Nd3Ni13B2 (space group P6/mmm) by r²SCAN => largest sphere-integrated spin magnetic moment (4f moments omitted) 0.49 μB
CuMnTe4 (space group P2_1/c, No. 14) by r2SCAN+rVV10 => saturation magnetisation μ_0M_s 0.32 T, spin polarization of the density of states at the Fermi level 75 %
Na2CaMgBi2 (space group Pmc21) by r2SCAN+rVV10 => Bader volume averaged over Na sites 11.2 Å3, Bader volume averaged over Ca sites 16.2 Å3, Bader volume averaged over Mg sites 8.7 Å3, Bader volume averaged over Bi sites 63.5 Å3
Y2WRu5B2 (space group P4/mbm, No. 127) by r²SCAN => imaginary part of the dielectric constant due to interband transitions at 0.5 eV 40, imaginary part of the dielectric constant due to interband transitions at 0.75 eV 32, imaginary part of the dielectric constant due to interband transitions at 1 eV 25, imaginary part of the dielectric constant due to interband transitions at 1.25 eV 18, imaginary part of the dielectric constant due to interband transitions at 1.5 eV 23, imaginary part of the dielectric constant due to interband transitions at 2 eV 26
ScMgZn10 (space group Pmmm, No. 47) by r²SCAN => bare intraband plasma frequency ħω_p 5.08 eV, lowest bare plasma energy over all polarisations 4.41 eV, energy of the lowest plasmon mode 12.55 eV, −Re(ε)/Im(ε) at a wavelength of 633 nm 0.02, fraction of incident sunlight absorbed by an opaque specimen 34 %, fraction of daylight transmitted by a 10-nm-thick film 15 %
CsRbZnSn (space group P2_1/m, No. 11) by r²SCAN => single-crystal elastic constant C46 2.1 GPa
CaY (space group P-3m1, No. 164) by r²SCAN => nearest-neighbour spacing d(Y–Y) 3.55 Å, nearest-neighbour spacing d(Ca–Ca) 3.74 Å
CaY2Co4Ga2 (space group C2/m) by r²SCAN => nearest-neighbour spacing d(Co–Co) 2.34 Å, shortest Co–Ga bond length 2.42 Å, shortest Ca–Co bond length 2.72 Å, shortest Y–Co bond length 2.95 Å